NbW<sub>2</sub>Mo<sub>3</sub>Co<sub>7</sub> [R3m, #160], neutral Co<sub>Nb</sub>, 52-atom host supercell / BEEF-vdW / N(E) within ~0.4 eV of E<sub>F</sub> 1.293 states/eV per atom / spin polarization near the Fermi level -10.35 % / total spin magnetic moment of the cell 14.13 Bohr magnetons / largest single-site spin moment (m<sub>max</sub>) 1.240 Bohr magnetons
HfWTi3C5 [R3m], neutral Ti vacancy (site 3 of 3), 40-atom cell / TM / N(E) within ~0.4 eV of E<sub>F</sub> 0.323 states/eV per atom
HfFe<sub>4</sub>Al<sub>8</sub> [I4/mmm, #139] / PBEsol / N(E) within ~0.4 eV of E<sub>F</sub> 0.536 states/eV per atom / spin polarization near the Fermi level -17.31 % / largest single-site spin moment (m<sub>max</sub>) 1.285 Bohr magnetons
Zr<sub>3</sub>Ta<sub>3</sub>Al<sub>2</sub>C<sub>4</sub> [P3m1, #156], neutral Va<sub>Zr</sub> (site 3 of 3), 36-atom host supercell / HSE06 / N(E) within ~0.4 eV of E<sub>F</sub> 0.263 states/eV per atom
TiTa4NbC6 [P3m1], neutral Ta-on-Nb antisite, 48-atom cell / r²SCAN+rVV10 / N(E) within ~0.4 eV of E<sub>F</sub> 0.308 states/eV per atom
Sr8BiSb5 [I-4] / HSE12s / N(E) within ~0.4 eV of E<sub>F</sub> 0.672 states/eV per atom
CaPtGa<sub>5</sub> [P4/mmm, #123], Cd<sub>Ga</sub> (12-fold site), substitution level 1/20 / PBEsol / N(E) within ~0.4 eV of E<sub>F</sub> 0.303 states/eV per atom
Hf2ZrNbS8 [P3m1], N substituting for S (site 1 of 8), 1 in 24 / HSE12s / N(E) within ~0.4 eV of E<sub>F</sub> 0.255 states/eV per atom